At the DFT (PBEsol) level, CrB-type YGe (space group Cmcm) (under uniaxial strain of -3.6% in the [100] direction) (remark: without LO-TO splitting) shows a highest zone-center phonon frequency of 216 cm-1.
According to hybrid DFT (HSE06), Cu1 Pt1 Sr1 Zn1 (space group R3m) (remark: without LO-TO splitting) has a highest zone-center phonon frequency of 208 cm-1.
According to DFT (PBEsol), V1 W2 Zr1 (space group P4/mmm) (remark: without LO-TO splitting) has a highest zone-center phonon frequency of 292 cm-1.
At the DFT (r2SCAN) level, As2 Ba1 Ca1 Zn1 (space group Cmc21) (remark: without LO-TO splitting) shows a highest zone-center phonon frequency of 249 cm-1.